Simulation summary

TaW3N4 (tantalum tungsten nitride) (Pmm2, orthorhombic), point defect Sn_W (site 2 of 3), sublattice concentration 1/12 / r2SCAN / N(E) within ~0.4 eV of EF: 0.334 states/eV per atom
MgPb4SeS4 (I4/m, tetragonal) / r2SCAN (remark: doubtful) / hole effective mass mh* harmonically averaged over directions: 0.402 m0
IrRhZnSn intermetallic, thin (110)-oriented layer, ≈9-Å-thick layer / rev-vdW-DF2 / WF: 5.04 eV
La2Ir2Cu intermetallic (Immm, orthorhombic), (100) slab, d_slab = 4.3 Å / BEEF-vdW (remark: doubtful) / N(E) within ~0.2 eV of EF: 0.671 states/eV per atom